First-principles data

Crystal, System, Theory, Remark, Result
Co(CO)₃(NO)* on CoSi₂(111) (Si-terminated) with 5.4 N per nm² pre-adsorbed, 1.12 nm² cell, r²SCAN+rVV10//rev-vdW-DF2, "the same calculation in rev-vdW-DF2 missed its lab check on clean surfaces; the surface itself rearranges; the layer rearranges into a higher form than its reference, and a lower one may exist; the layer has a lower arrangement that the search missed; may include a further rebuilding of the surface; the layer is metastable", adsorbate binding energy (negative = attractive) -2.03 eV
ZrCl₄ on the bare surface of amorphous HfO₂, "coverage 0.84 per nm², intact", RPBE-D3//r²SCAN+rVV10, "not checked against measurements; partly dissociated, with a bond stretched by over 18%; one small patch, and a learned potential made the glass; at best metastable, as a reacted form is lower in r2SCAN+rVV10", "electronic adsorption energy ΔE_ads, exothermic negative -2.87 eV"
adsorbed SiH₄ on the silicon-terminated (101̄2) surface of NbSi₂ already bearing 7.8 CH₃O per square nanometer, 1.53 nm² cell, optB88-vdW//rev-vdW-DF2, the same calculation in rev-vdW-DF2 missed its lab check on clean surfaces; the surface itself rearranges; an adsorbed state may be short-lived; it may split as it lands, adsorbate binding energy (negative = attractive) -0.26 eV
"adsorbed H₂ on tetragonal WSi₂(112) (Si termination, Si precoverage 14.5 nm⁻²)", 1.24 nm² cell, RPBE//rev-vdW-DF2, the same calculation in rev-vdW-DF2 missed its lab check on clean surfaces; the surface itself rearranges; the layer rearranges into a lower form than its reference; an adsorbed state may be short-lived; the search may have missed a lower arrangement of the layer, adsorbate binding energy (negative = attractive) -0.21 eV; coverage-induced change in adsorption energy from the clean surface (positive if weaker) -0.23 eV
SiH₄* on TaSi₂(101̄2) (Si-terminated) with 6.5 I per nm² pre-adsorbed, 1.53 nm² cell, r²SCAN+rVV10//rev-vdW-DF2, the same calculation in rev-vdW-DF2 missed its lab check on clean surfaces; the surface itself rearranges; an adsorbed state may be short-lived; the search may have missed a lower arrangement of the layer, adsorbate binding energy (negative = attractive) -0.26 eV
WF₆ adsorbed on the hydroxylated (11̄02) surface of α-Al₂O₃ carrying 4.1 terminal and 4.1 bridging OH per nm², "coverage 0.82 per nm², intact", ωB97M-V//r²SCAN+rVV10, not checked against measurements; a bond of the surface opens, "electronic adsorption energy ΔE_ads, exothermic negative -2.68 eV"
CF₃CHO adsorbed on the Ir(111) surface precovered with 2.9 × 10^14 I atoms/cm², 1.03 nm² cell, r²SCAN+rVV10//rev-vdW-DF2, the same calculation in rev-vdW-DF2 missed its lab check on clean surfaces, adsorbate binding energy (negative = attractive) -1.51 eV; coverage-induced change in adsorption energy from the clean surface (positive if weaker) -0.01 eV
SiH₄ adsorbed on the Mo(321) surface precovered with 6.3 × 10^14 Br atoms/cm², 1.11 nm² cell, rev-vdW-DF2, "this method missed its lab check on clean surfaces; the layer rearranges into a higher form than its reference, and a lower one may exist; an adsorbed state may be short-lived; it may split as it lands", adsorbate binding energy (negative = attractive) -0.81 eV